Calculated properties

NdIrIn2(010) surface [Cmcm, orthorhombic], terminated by Nd over 2 In; r²SCAN; mean of the two principal surface stresses (tension positive) 1.1 N/m